r2SCAN ΔSCF on r2SCAN+rVV10 geometries predicts that a surface Co atom (bonded to 7 Si, and to In of the adsorbate; 0.6 Å below the adsorbate-free surface's top heavy atom; one of 3 alike) beside reacted InMe3 (split into CH3In (on Co and Si), CH3 (on Co and Si) and CH3 (on Si)) on adsorbate-free (111) surface of CoSi2 with Si/Co/Si as its top three atomic layers (surface coverage 0.91 nm⁻²) (remark: its lab check passed, but had no case like this; other products may be lower) has a core-level Co 2p3/2 binding-energy shift (relative to the substrate's own line) of -0.21 eV, an initial-state part of the Co 2p3/2 shift (relative to the substrate's own line) of -0.08 eV and a final-state (screening) part of the Co 2p3/2 shift (relative to the substrate's own line) of -0.13 eV.